Computed values

Compound; Space group; Case; Method; Distance from the C atom to its nearest neighbour, Se (charge -1) [Å]; Displacement of the C atom from the lattice site (charge -1) [Å]
zinc-blende ZnSe; F-43m; C on Zn's site; HSE06 hybrid DFT; 1.73; 2.79